First-principles data

[r²SCAN] LaSe/3C-SiC (100) interface: interface energy = 1.67 J/m²
[r²SCAN] PdGa/Ga₂AsP (110) interface: interface energy = 1.19 J/m²
[r²SCAN] ScSi/Si (100) interface, with segregated Y: interface energy = 0.59 J/m²
[r²SCAN] VNi₂/diamond (110) interface: interface energy = 2.98 J/m²
[r²SCAN] WIr₃/BAs (001) interface: interface energy = 1.69 J/m²
[r²SCAN] Zr₃Si₂/Si (111) interface, with segregated S: interface energy = 0.29 J/m²
[r²SCAN] ReO3 on 6H-SiC(0001): interface energy = -2.92 J/m²
[r²SCAN] V₂H/AlN (0001) interface: interface energy = 2.24 J/m²
[r²SCAN] Zr5Si3 on Si(001), with segregated Sb: interface energy = 0.95 J/m²
[r²SCAN] NbGe₂/diamond (100) interface: interface energy = 4.42 J/m²
[r²SCAN] CrB/GaN (10-10) interface: interface energy = 3.02 J/m²
[r²SCAN] Sm on BeTe(110): interface energy = -1.44 J/m²
[r²SCAN] YSi/Si (100) interface, with segregated Se: interface energy = 0.53 J/m²
[r²SCAN] Pd₂B/Si (111) interface: interface energy = 0.12 J/m²
[r²SCAN] NbNi3 on BP(001): interface energy = 1.12 J/m²
[r²SCAN] Ti₃Ga/H-terminated diamond (100) interface: interface energy = 1.93 J/m²